Computed values

- amorphous Ga-Zn oxide (Ga:Zn = 5:1), Ga atom (bonded to 5 O; 3.97 Å from the defect) at an O vacancy (charge 0; the missing O was bonded to 2 Ga and 2 Zn; nearest metals Ga at 1.5 Å, Ga at 1.7 Å, Zn at 2.5 Å, Zn at 2.6 Å and Ga at 3.3 Å): HSE06 on r2SCAN geometries (remark: such values missed their lab check; a learned potential made the glass) ⁷¹Ga NMR quadrupolar coupling parameter C_Q 10.8 MHz
- Al7BN8 (space group Cm, no. 8), Sb_{B}, ordered phase of the alloy: G₀W₀@r2SCAN + r2SCAN relaxation energies (remark: the host's gap may be too narrow; not converged with the cell's size; not checked against measurements) ε(2−/0) − Ev 4.42 eV
- anatase-phase TiO2 in which 1 Be and 2 Ta replace Ti atoms in a cell of 16 formula units, most stable configuration found, fully relaxed cell, P1 symmetry, ideal anatase axes with a ≤ b: PBEsol on r2SCAN+rVV10 geometries (remark: not checked against measurements) avg. Be Born effective charge (BEC, aa component) 2.13 e, ⟨Z*bb⟩ of Be 2.57 e, mean Born effective charge Z*cc of Be 2.29 e, avg. O Born effective charge (BEC, aa component) -3.14 e, ⟨Z*bb⟩ of O -3.10 e, mean Born effective charge Z*cc of O -2.75 e
- a shorted capacitor of tetragonal (P4mm) KNbO3 (001) between Ir-ended IrAl(001) electrodes, 17 cation planes thick, ending in KO, CsCl-type IrAl strained to fit the film, abrupt single-domain model, planes counted from the interface that the polarization points away from: r2SCAN+rVV10 (remark: not checked against measurements; the electrode is strained by up to 6.1%) DOS at the Fermi level in cation layer 7 3.7e-06 per eV per cation, DOS at the Fermi level in cation layer 8 0.00010 per eV per cation, DOS at the Fermi level in cation layer 9 3.2e-06 per eV per cation, DOS at the Fermi level in cation layer 10 0.00029 per eV per cation, DOS at the Fermi level in cation layer 11 1.6e-05 per eV per cation, DOS at the Fermi level in cation layer 12 0.0019 per eV per cation
- orthorhombic Hf0.5Zr0.5O2 between W(001) electrodes with 6.0 more O per nm², W atom (bonded to 1 O at 2.16 Å and 10 W at 2.73 to 3.28 Å; bonded to the added O; 3.1 Å into the electrode from the electrode's outer plane that the polarization points towards) at interstitial O (3.0 Å into the electrode from the electrode's outer plane that the polarization points towards) in a stack: r²SCAN (remark: one small model of the interface; the stack has a lower, rebuilt form) ground-state QTAIM charge of W 0.19 e
- Hf(N(CH3)2)3(NH3) adsorbed on Hf/N-terminated HfN(100): r2SCAN+rVV10//rev-vdW-DF2 (remark: the same calculation in rev-vdW-DF2 missed its lab check; the program warned about an electronic state) energy of formation from Hf(s), CH4(g), NH3(g) and H2(g) 1.30 eV
- RbTe2O6 (space group Fd-3m, no. 227), DFT-r2SCAN optimised crystal structure: r2SCAN + spin-orbit coupling (remark: its Fermi surface is small, so slight doping could change this greatly) Fermi velocity averaged over the Fermi surface 5.95 ×10⁵ m/s
- amorphous InGaZnO4 generated with a cooling rate of 270 K/ps, O atom (bonded to 1 In, 1 Ga and 1 Zn at 1.80 to 2.22 Å), pristine, quenched model 8: HSE06 on r2SCAN geometries (remark: such values missed their lab check; a learned potential made the glass) electric quadrupole coupling constant C_Q of the O-17 nucleus 5.50 MHz
- SiMe3Cl adsorbed on amorphous SiO2 with 4.1 F per nm², 0.69 intact molecules per nm²: r2SCAN+rVV10 (remark: one small patch, and a learned potential made the glass; the surface is metastable, as it has a lower form) deformation energy of the surface 0.01 eV, E(adsorbate in adsorbed geometry) − E(relaxed free adsorbate) 0.01 eV, interaction term of the adsorption energy, with adsorbate and surface in their deformed geometries -0.55 eV, nonlocal dispersion component of E_ads -0.39 eV
- F substitutional at the S site of freestanding single-layer 1T-PtS2: HSE (remark: a hybrid suits the metal reservoir poorly; not checked against measurements) neutral formation energy with elemental references F2 gas and α-sulfur -0.55 eV
- In-Ga-Zn oxide (amorphous, 2:1:3 metal atomic ratio), metal atom (of those within 4 Å) whose 1s level changes most at interstitial H (charge +1): HSE06 ΔSCF on r2SCAN geometries (remark: not checked against measurements; a learned potential made the glass; without the cell's charged background, about 0.2 eV higher per unit of positive charge) average In 3d binding energy shift for 4 sites occupied by In, with respect to the In average in the defect-free film 0.14 eV, In 3d BE shift vs. the defect-free film's In mean (lowest of 4 In sites) -0.50 eV, In 3d core-level binding energy shift relative to the In average in the defect-free film (maximum over 4 sites where the atom is In) 0.61 eV
- gas-phase dissociative ionization e⁻ + NbO(OMe)3 → Nb(OMe)3⁺ + O + 2 e⁻: B2GP-PLYP-D3(BJ)//ωB97X-D3(BJ) (remark: not checked against measurements) minimum energy thermochemically required for the reaction at 0 K 13.43 eV
- Si–N bond cleavage by HF together with H3O⁺ in the silicon nitride cluster model Si(NHSiH3)2(NH2)-NHSiH3 in aqueous solution, 1 M pre-complexed etchant, +3 explicit H2O, associative route: r2SCAN-D4/SMD//B3LYP-D4 (remark: this method missed its lab check; probably overstates the barrier, as another protonated group would leave first; ωB97M-V's Si-N barriers are far below those from measured etch rates) Gibbs free energy barrier at 25 °C (largest rise from the reactants or any preceding minimum) 33.1 kJ/mol, decadic logarithm of the Eyring–Polanyi rate per bond in s⁻¹ at 25 °C with the pre-formed etchant complex at 1 mol dm⁻³ 7.0
- initially bare Al(110), after adsorbing 6.7 Cl per nm², reaction Cl(g) → Cl(surface), 0.90 nm² cell: RPBE//r2SCAN+rVV10 (remark: r2SCAN+rVV10 missed its lab check) ΔEr averaged over coverage from 0 to this value -3.30 eV
- CH4 dissociation to CH3 + H on Rh(111) with 7.9 preadsorbed CH3 per nm², cell cross-section 1.01 nm^2: optB88-vdW//rev-vdW-DF2 (remark: not checked against measurements; the layer rearranges into a higher form than its reference, and a lower one may exist; the search may have missed a lower arrangement of the layer) reaction energy for separately adsorbed reactants and products 1.13 eV
- LaAu2 (space group P6/mmm, no. 191), DFT-r2SCAN optimised crystal structure: HSE06 + Boltzmann transport with a constant mean free path (remark: the same calculation in r2SCAN missed its lab check; the lattice has imaginary phonons at 295 K in one or more functionals) nH(295 K) from the magnitude of the mean Hall coefficient 8.38 ×10²² cm⁻³, μH(295 K) per nm of mean free path 0.599 cm²/(V s)
- amorphous Al2O3 with 7.2 OH per nm², reaction O-H* + RuCp2 → O-Ru(C5H5)* + CpH (RuCp2 = bis(cyclopentadienyl)ruthenium), 1.11 nm² cell, gas at 10 Pa: transition-state theory on ωB97M-V//r2SCAN+rVV10 (remark: r2SCAN+rVV10 missed its lab check on sticking probabilities; one patch of a glass that a learned potential made; the slab has a lower form) log10(r_net / s⁻¹) per site at 150 °C, competing reactions neglected -18.0, log10(r_net / s⁻¹) per site at 250 °C, competing reactions neglected -14.6, log10(r_net / s⁻¹) per site at 350 °C, competing reactions neglected -12.4, log10(r_net / s⁻¹) per site at 450 °C, competing reactions neglected -10.7
- C (space group Fd-3m), F on C's site, charge 0, spin 3/2, about C3v symmetry, nucleus: C with 4 C at 1.48 to 1.56 Å, 1.48 Å from the atom with the most spin, mean of 6 alike: r2SCAN on HSE06 geometries (remark: a state with opposed spins is lower; not HSE06's ground state; in a test radical the isotropic part was over 25% off the all-electron value) isotropic HFCC for ¹³C -9.95 MHz, anisotropic ¹³C HFC A_aniso (A∥ = A_iso + 2A_aniso) 0.50 MHz
- 2-atom ruthenium cluster supported on clean CoSi2(111) with Si-Co-Si trilayer termination, most stable flat-lying geometry: r2SCAN+rVV10 (remark: the flat form isn't level) minimum intra-cluster Ru-Ru bond length 2.55 Å, d_min to surface Si 2.31 Å, total Bader charge of the cluster -0.85 e, Σm_Hirshfeld over the cluster atoms (spin only) 1.7 μ_B, energy to detach the cluster from the support with its shape held frozen (positive if bound) 9.77 eV
- Ir (space group Fm-3m, no. 225), isolated [100] wire in vacuum, 1.23 nm in diameter,, 32 atoms in one repeat length: r²SCAN DOS at EF 1.02 states/(eV atom)
- amorphous In-Ga-Zn oxide (In:Ga:Zn = 3:1:2), O atom (neighbours Zn at 2.04 Å (which has 5 O), In at 2.06 Å (4 O), In at 2.09 Å (6 O); 2.65 Å from the defect) at an O vacancy (charge +1; the missing O was bonded to 1 In, 1 Ga and 2 Zn; nearest metals Ga at 1.8 Å, In at 2.0 Å, Zn at 2.6 Å, Zn at 2.8 Å and Zn at 2.9 Å): r²SCAN (remark: not checked against measurements; a learned potential made the glass; the structure isn't a minimum in HSE06; this form is never the stable one in HSE06) contact hyperfine parameter for O-17 -64.0 MHz, principal value of A(¹⁷O) with the smallest magnitude -43.0 MHz, intermediate-magnitude principal value of the ¹⁷O hyperfine tensor -44.0 MHz, principal ¹⁷O HFCC (largest in magnitude) -105 MHz
- O in place of one Si atom 2.6 Å below the Si-terminated MnP-type RhSi(011) surface, axes b < a < c, O relaxes off the site: BEEF-vdW on rescaled rev-vdW-DF2 geometries (remark: the same calculation in rev-vdW-DF2 missed its lab check on pure metals) reaction energy for substituting O for Si, consuming H2O(g) and releasing H2(g) and Si(s) 3.96 eV, segregation energy E_seg with respect to the same type of site at a depth of 4.2 Å (negative if this site is favoured) 0.24 eV
- the gas-phase dissociative ionization e⁻ + ZrF2(OH)2 → ZrF(OH)2 + F⁺ + 2 e⁻: r2SCAN-D4//ωB97X-D3(BJ) (remark: not checked against measurements) minimum energy thermochemically required for the reaction at 0 K 24.20 eV
- pristine Ru(0001), chlorotrimethylsilane adsorbed, supercell area 1.01 nm², p_gas = 10 Pa: transition-state theory on r2SCAN+rVV10 log10 of the fractional coverage of physisorbed or chemisorbed intact molecules in equilibrium with the gas at 250 °C, not counting reactions -4.0